First-principles data

[HSE06 hybrid DFT] Zn2AlInN2O2 (space group Pc) (remark: doubtful: it includes the strain energy of another functional's geometry): energy of mixing from ZnAlNO and ZnInNO in the Pca21 structure = 31.00 meV/atom